First-principles data

At the rev-vdW-DF2 level, the band of the antisymmetric C-H stretch of CH3 bonded to C (2 modes per cell) at the reacting site before the step O-Ru(EtCp)* + N2H4 → O-Ru(NHNH2)* + EtCpH (earlier: Ru(EtCp)(dmpd) binds at O-H and loses dmpd as Hdmpd; dmpd = 2,4-dimethylpentadienyl) on (101) surface of α-cristobalite SiO2 with 4.9 Q³ silanols/nm² (lateral cell size 1.6 nm²) (remark: such values missed their lab check in r2SCAN+rVV10) shows an intensity-weighted average harmonic wavenumber of 3015 cm⁻¹.

According to rev-vdW-DF2, the band of the bend of OH bonded to two Hf (mixed with the symmetric Hf-O stretch of OH bonded to two Hf; the 6th highest in wavenumber of 6 such; 2 modes per cell) on a-HfO2 terminated by OH at an areal density of 6.7 nm⁻² (lateral cell size 1.2 nm²) (remark: such values missed their lab check in r2SCAN+rVV10; one small patch, and a learned potential made the glass; less sure, as it couples to atoms that were held) has an intensity-weighted average harmonic wavenumber of 452 cm⁻¹.

According to RPBE at r²SCAN's lattice, a N_{i} center in GaAs (charge 0, C2v symmetry, local vibrational mode: the highest of 3, mainly a stretch of As-N) has a harmonic frequency calculated in the 64-atom host supercell with one k-point of 738 cm⁻¹.

According to r²SCAN+rVV10, the band of the Ga-Cl stretch of Cl bonded to Ga (one mode per cell) at the reacting site after the step HfCl4 → HfCl3* + Cl* on uncovered GaN(10-10) (lateral cell size 1.0 nm²) (remark: the product may have lower forms; less sure, as it couples to atoms that were held) has a harmonic frequency ω of 375 cm⁻¹.

According to r²SCAN+rVV10, a loss peak (mostly the symmetric N-H stretch of hydrogen-bonded NH2 bonded to Si) in the infrared difference spectrum (after less before, reacting groups only, field normal to the surface, 20 cm-1 line width) of the step N-H* + SiMe3(NMe2) → N-SiMe3* + HNMe2 on β-Si3N4(10-10) covered with NH2 (4.5 nm⁻²) and NH (4.5 nm⁻²) (lateral cell size 1.3 nm²) (remark: such values missed their lab check in r2SCAN+rVV10; the product may have lower forms) has a harmonic frequency ω of 3420 cm⁻¹.

At the PBEsol at r²SCAN's lattice level, a nearest-neighbor F_{O}–La_{Hf} pair in HfSiO4 (I4_1/amd) (charge 0, Cs symmetry, local vibrational mode: the only one, mainly a stretch of Si-F, in a phonon gap) (remark: its lab check passed, but had no case like this) shows a harmonic frequency ω of 757 cm⁻¹.

At the rev-vdW-DF2 level, the band of the bend of CH bonded to two C and Ru (mixed with the C-C stretch of CH bonded to two C and Ru; the 4th highest in wavenumber of 6 such; 2 modes per cell) at the reacting site after the step RuCp2 → Ru(C5H5)* + C5H5* on clean Mo(110) (lateral cell size 1.1 nm²) (remark: such values missed their lab check in r2SCAN+rVV10; the product may have lower forms) shows an intensity-weighted average harmonic wavenumber of 992 cm⁻¹.

At the GGA-PBEsol level, the band of the scissor of SiH2 bonded to Cl and Ge (one mode per cell) at the reacting site after the step SiH2Cl2(g) → SiH2Cl* + Cl* (at two bonded surface atoms (bare Si and bare Ge)) on otherwise H-covered Si(110) (1.3 nm² cell) (remark: the product may have lower forms) shows a harmonic frequency ω of 869 cm⁻¹.

According to GGA-PBEsol, the band of the symmetric Si-C stretch of CH3 bonded to Si (one mode per cell) at the reacting site before the step O-H* + O-SiMe2(NMe2)* → (O)2SiMe2* + HNMe2 (earlier: SiMe2(NMe2)2 binds at O-H and loses NMe2 as HNMe2) on hydroxylated α-Al2O3(0001) surface with 15.3 bridging OH groups per nm² (lateral cell size 1.4 nm²) (remark: such values missed their lab check in r2SCAN+rVV10) has a harmonic frequency ω of 666 cm⁻¹.

According to GGA-PBEsol, the band of the bend of OH bonded to Ga and In (one mode per cell) at the reacting site after the step O-H* + O-SiMe2(NMe2)* → (O)2SiMe2* + HNMe2 (earlier: SiMe2(NMe2)2 binds at O-H and loses NMe2 as HNMe2) on a-InGaZnO4 terminated by OH at an areal density of 6.9 nm⁻² (lateral cell size 1.2 nm²) (remark: such values missed their lab check in r2SCAN+rVV10; one small patch, and a learned potential made the glass; the product may have lower forms) has a harmonic frequency ω of 958 cm⁻¹.

At the rev-vdW-DF2 level, the band of the wag of H bonded to B and Ru (the higher in wavenumber of 2 such; one mode per cell) at the reacting site after the step BH3 → BH2* + H* on clean Ru(0001) (lateral cell size 1.0 nm²) (remark: such values missed their lab check in r2SCAN+rVV10; the product may have lower forms) shows a harmonic frequency ω of 609 cm⁻¹.

According to r²SCAN+rVV10, the band of the symmetric Ge-B stretch of BH2 bonded to two Ge (one mode per cell) at the reacting site after the step B2H6(g) → BH3* + BH3(g) (at two bonded surface atoms (bare Ge and bare Ge)) on otherwise hydrogen-terminated Ge(110) surface (lateral cell size 1.4 nm²) (remark: the product may have lower forms) has a harmonic frequency ω of 428 cm⁻¹ and a harmonic vibrational frequency upon H-to-D isotopic substitution of 408 cm⁻¹.